## atomic N adsorbed on stepped Mo(321), N coverage 10.8 atoms/nm² (6 per cell), most weakly bound adatom at its most stable site, the rest staying adsorbed
rev-vdW-DF2 results
lowest of the three N normal-mode frequencies in a rigid host: 380 cm-1
wavenumber ν̃ of the second highest of three localised nitrogen vibrations in a static lattice: 507 cm-1
frozen-host frequency of the hardest of the three vibrational modes of the nitrogen atom: 719 cm-1